First-principles data

C15H12Cl2N2 in P-1, No. 2 was studied in r2SCAN+rVV10 shifted to the HSE06 gap, where its refractive index at 589 nm in a direction 44° from the b axis equals 1.78, its index of refraction at 589 nm for light polarized 4° from the c-axis equals 1.84 and its refractive index n at 39° from [100] (λ = 589 nm) equals 1.90.
Within r2SCAN shifted to the HSE06 gap, CsN3O4 in Pca21, No. 29 is found to have a refractive index along the a axis at 589 nm of 1.73, a refractive index for 589 nm light polarised parallel to the b-axis of 1.64 and a n (E ∥ c, λ = 589 nm) of 1.75.
Within r2SCAN+U shifted to the HSE06 gap, Ba2La2NiTe2O12 in R-3 is found to have an index of refraction at 589 nm for light polarized perpendicular to the c-axis of 2.05 and a n (E ∥ c, λ = 589 nm) of 2.00.
Within r2SCAN+rVV10 shifted to the HSE06 gap, RbNaPH in P3m1, No. 156 is found to have an index of refraction at 589 nm for light polarized perpendicular to the c-axis of 2.48 and a n (E ∥ c, λ = 589 nm) of 2.17.
Within r2SCAN+rVV10 shifted to the HSE06 gap, Na4ZnAs2 in R-3m is found to have an index of refraction at 589 nm for light polarized perpendicular to the c-axis of 2.58 and a n (E ∥ c, λ = 589 nm) of 3.50.
Na2Cr3Cl8 in C2/m, No. 12 was studied in r2SCAN+U+rVV10 shifted to the HSE06 gap, where its index of refraction at 589 nm for light polarized 40° from the c-axis equals 1.70, its refractive index n at 25° from [100] (λ = 589 nm) equals 1.75 and its refractive index for 589 nm light polarised parallel to the b-axis equals 1.77.
Within r2SCAN+rVV10 shifted to the HSE06 gap, Tl2PdI2Br2 in Pmm2, No. 25 is found to have a refractive index along the a axis at 589 nm of 2.20, a refractive index for 589 nm light polarised parallel to the b-axis of 2.63 and a n (E ∥ c, λ = 589 nm) of 2.55.
RbPdInF6 in C2, No. 5 was studied in r2SCAN shifted to the HSE06 gap, where its index of refraction at 589 nm for light polarized 34° from the c-axis equals 1.43, its refractive index n at 39° from [100] (λ = 589 nm) equals 1.50 and its refractive index for 589 nm light polarised parallel to the b-axis equals 1.51.
Within r2SCAN+U shifted to the HSE06 gap, KMgUCl6 in P-31c, No. 163 is found to have an index of refraction at 589 nm for light polarized perpendicular to the c-axis of 1.72 and a n (E ∥ c, λ = 589 nm) of 1.68.
Within r2SCAN+rVV10 shifted to the HSE06 gap, Zn4(P2Se6)3 in C2/m is found to have an index of refraction at 589 nm for light polarized 43° from the c-axis of 2.72, a refractive index n at 37° from [100] (λ = 589 nm) of 2.90 and a refractive index for 589 nm light polarised parallel to the b-axis of 2.98.
K3Sm2YSe6 in C2/m, No. 12 was studied in r2SCAN+rVV10 shifted to the HSE06 gap, where its refractive index at 589 nm normal to the ab plane equals 2.31, its refractive index for 589 nm light polarised parallel to the b-axis equals 2.49 and its refractive index along the a axis at 589 nm equals 2.49.
Within r2SCAN+rVV10 shifted to the HSE06 gap, Cs2Cd2S3 in C2/m, No. 12 is found to have an index of refraction at 589 nm for light polarized 24° from the c-axis of 2.16, a refractive index for 589 nm light polarised parallel to the b-axis of 2.25 and a refractive index n at 10° from [100] (λ = 589 nm) of 2.28.
C4H12Br4CuN2 in C2/c, No. 15 was studied in r2SCAN+rVV10 shifted to the HSE06 gap, where its refractive index for 589 nm light polarised parallel to the b-axis equals 1.92, its refractive index along the a axis at 589 nm equals 2.13 and its refractive index at 589 nm normal to the ab plane equals 2.33.
Within r2SCAN+U shifted to the HSE06 gap, Fe2O(CO3)2 in P321, No. 150 is found to have an index of refraction at 589 nm for light polarized perpendicular to the c-axis of 1.60 and a n (E ∥ c, λ = 589 nm) of 1.67.
Within r2SCAN shifted to the HSE06 gap, Cu2ZnZrS4 in I-42m, No. 121 is found to have an index of refraction at 589 nm for light polarized perpendicular to the c-axis of 2.98 and a n (E ∥ c, λ = 589 nm) of 3.10.
KNaSnS3 in Cmcm was studied in r2SCAN+rVV10 shifted to the HSE06 gap, where its refractive index along the a axis at 589 nm equals 2.27, its refractive index for 589 nm light polarised parallel to the b-axis equals 2.19 and its n (E ∥ c, λ = 589 nm) equals 2.20.